With OFR2, we obtain for tetragonal ordered NiIn₀.₂₅Al₀.₇₅ [P4/mmm, No. 123] (remark: doubtful: it includes the strain energy of another functional's geometry) a formation energy of -0.53 eV atom⁻¹.
Calculations on monoclinic In₄NP₂As [Pm, No. 6] with PET-MAD-S 1.6 (machine-learned potential) yield a formation energy of -0.21 eV atom⁻¹.